Co₂Ga₃Ni (P4/mmm, tetragonal), Cu replacing Co, 1 in 8 | DFT-HSE06 | density of states within about 0.4 eV of the Fermi level: 0.274 states/eV per atom